{"compound": "single Ir adatom at an A-type step on Ir(111) with W in every other edge site", "method": "r2SCAN+rVV10", "remark": "this method missed its lab check on metal adatoms; the added element's arrangement is assumed", "adsorption energy at the step's foot, from the free atom (negative if bound) [eV]": -7.520}
{"compound": "single Rh adatom at a B-type step on Rh(111) with Co in every other edge site", "method": "r2SCAN+rVV10", "remark": "this method missed its lab check on metal adatoms; the added element's arrangement is assumed", "adsorption energy at the step's foot, from the free atom (negative if bound) [eV]": -5.161}
{"compound": "lone Rh adatom at a step of Cu(100) whose edge runs along a close-packed row", "method": "GGA-PBEsol", "remark": "the same calculation in r2SCAN+rVV10 missed its lab check on metal adatoms; the adatom is metastable, as it's lower once it enters or rearranges the surface", "adsorption energy at the step's foot, from the free atom (negative if bound) [eV]": -5.474}
{"compound": "adsorbed Ag monomer at a type-B step (triangular microfacet) on Co(0001)", "method": "r2SCAN+rVV10", "remark": "this method missed its lab check on metal adatoms", "adsorption energy at the step's foot, from the free atom (negative if bound) [eV]": -3.205}
{"compound": "single Ru adatom at a B step (with a triangular microfacet) of Ru(0001), with Zn in every third edge site", "method": "RPBE", "remark": "the same calculation in r2SCAN+rVV10 missed its lab check on metal adatoms; functionals disagree on its spin; the added element's arrangement is assumed", "adsorption energy at the step's foot, from the free atom (negative if bound) [eV]": -5.149}
{"compound": "a single Mo adatom at a close-packed step, with Mg in every second site of its edge, of Mo(110)", "method": "GGA-PBEsol", "remark": "the same calculation in r2SCAN+rVV10 missed its lab check on metal adatoms; the adatom is metastable, as it's lower once it enters or rearranges the surface; the added element's arrangement is assumed", "adsorption energy at the step's foot, from the free atom (negative if bound) [eV]": -6.617}
{"compound": "a single Al adatom at a B step (with a triangular microfacet), with Si in every second site of its edge, of Al(111)", "method": "GGA-PBEsol", "remark": "the same calculation in r2SCAN+rVV10 missed its lab check on metal adatoms; the added element's arrangement is assumed", "adsorption energy at the step's foot, from the free atom (negative if bound) [eV]": -3.548}